First-principles data

[HSE06] Au6GaSiSr4 (No. 42): average DOS within approximately ±0.4 eV of the Fermi level = 0.361 states/eV per atom, highest Γ-point phonon frequency of the simulation cell = 306.2 cm⁻¹
[optB88-vdW] Pt8AgAu (P2/m): average DOS within approximately ±0.4 eV of the Fermi level = 1.214 states/eV per atom
[HSE06] B8BaCaNb2 (No. 71): average DOS within approximately ±0.4 eV of the Fermi level = 0.227 states/eV per atom
[PBEsol] Cu2GeSTe2 (No. 8): average DOS within approximately ±0.4 eV of the Fermi level = 0.301 states/eV per atom, highest Γ-point phonon frequency of the simulation cell = 305.3 cm⁻¹
[HSE06] Ca2La4PdPt5 (No. 139): average DOS within approximately ±0.4 eV of the Fermi level = 0.438 states/eV per atom, formation energy referenced to the P4/mmm phases of CaLa2Pd3 and CaLa2Pt3 = -3.481 meV per atom
[optPBE-vdW] Cu2HfSe3 (No. 11), at the lattice parameters of Cu2HfS3: average DOS within approximately ±0.4 eV of the Fermi level = 0.084 states/eV per atom
[r2SCAN] InNSc2Ti (No. 123): average DOS within approximately ±0.4 eV of the Fermi level = 0.684 states/eV per atom
[rSCAN] CuAu-I-type MnPd: average DOS within approximately ±0.4 eV of the Fermi level = 0.331 states/eV per atom, largest on-site spin moment = 4.123 μ_B [experiment: MnPd (CuAuI type, P4/mmm): ordered moment 4.4 μB (for Mn, 298 K, neutron diffraction)]
[WC] NbWRu6Si4 (I4/mmm), +1% uniaxial strain along [001]: average DOS within approximately ±0.4 eV of the Fermi level = 0.529 states/eV per atom
[LDA] Ta3Nb5Pt2 (Amm2): average DOS within approximately ±0.4 eV of the Fermi level = 1.043 states/eV per atom
[GFN1-xTB (tight binding)] SnSi11 (P3m1), on the lattice of GeSi11: average DOS within approximately ±0.4 eV of the Fermi level = 0.165 states/eV per atom
[r2SCAN] Zr4CoNi (I422): average DOS within approximately ±0.4 eV of the Fermi level = 1.126 states/eV per atom, highest Γ-point phonon frequency of the simulation cell = 203.4 cm⁻¹, formation energy referenced to the I4/mcm phases of Zr2Co and Zr2Ni = 7.005 meV per atom
[r2SCAN] Ca4TeSI2 (P2/m): average DOS within approximately ±0.4 eV of the Fermi level = 0.449 states/eV per atom
[r2SCAN] Ca6In3Ni2Pd (No. 65): average DOS within approximately ±0.4 eV of the Fermi level = 0.578 states/eV per atom, highest Γ-point phonon frequency of the simulation cell = 208.7 cm⁻¹, formation energy referenced to the P4/mmm phases of Ca2PdIn and Ca2NiIn = 2.630 meV per atom
[PBEsol] Ti2IrSi2 (Immm) (remark: doubtful: the average over energy may be far from the value at the Fermi level itself, and can even change the other way): average DOS within approximately ±0.4 eV of the Fermi level = 0.727 states/eV per atom
[PBEsol] GaIn4La6Zn (No. 139): average DOS within approximately ±0.4 eV of the Fermi level = 0.783 states/eV per atom, polycrystalline shear modulus in the Voigt-Reuss-Hill approximation = 22.79 GPa, isotropic Young's modulus in the Voigt–Reuss–Hill (VRH) scheme = 59.90 GPa, highest Γ-point phonon frequency of the simulation cell = 156.7 cm⁻¹, formation energy referenced to the P4/mmm phases of La3ZnIn2 and La3GaIn2 = -4.139 meV per atom, νH = 0.314
[HSE06] AgCa8Cd3 (No. 89), at the lattice parameters of Ca8Zn3Ag: average DOS within approximately ±0.4 eV of the Fermi level = 0.639 states/eV per atom
[r2SCAN] Cu2GeS2Te2Zn (No. 42): average DOS within approximately ±0.4 eV of the Fermi level = 0.120 states/eV per atom, highest Γ-point phonon frequency of the simulation cell = 302.4 cm⁻¹, formation energy referenced to the I-42m phases of Cu2ZnGeTe4 and Cu2ZnGeS4 = 63.81 meV per atom
[BEEF-vdW] Al3CNi8 (No. 89): average DOS within approximately ±0.4 eV of the Fermi level = 0.724 states/eV per atom
[PBEsol] GeSn2Si (Cm): average DOS within approximately ±0.4 eV of the Fermi level = 0.124 states/eV per atom, highest Γ-point phonon frequency of the simulation cell = 353.5 cm⁻¹, formation energy referenced to the Cmme phases of GeSi3 and GeSn3 = 68.18 meV per atom
[PBEsol] antiperovskite La3AlN (Pm-3m): average DOS within approximately ±0.4 eV of the Fermi level = 0.579 states/eV per atom, polycrystalline shear modulus in the Voigt-Reuss-Hill approximation = 45.55 GPa, isotropic Young's modulus in the Voigt–Reuss–Hill (VRH) scheme = 112.8 GPa, elastic constant C11 = 146.9 GPa, elastic constant C12 = 34.39 GPa, elastic constant C44 = 39.53 GPa
[SOGGA11] ZrTa3Ge4Te4 (I4mm): average DOS within approximately ±0.4 eV of the Fermi level = 0.429 states/eV per atom
[rMS-RPBEl] C6NbTiW4 (No. 187): average DOS within approximately ±0.4 eV of the Fermi level = 0.404 states/eV per atom, spin polarization near the Fermi level = 15.06 %, largest on-site spin moment = 0.417 μ_B
[r²SCAN-L] Al9CuRu2 (No. 164): average DOS within approximately ±0.4 eV of the Fermi level = 0.348 states/eV per atom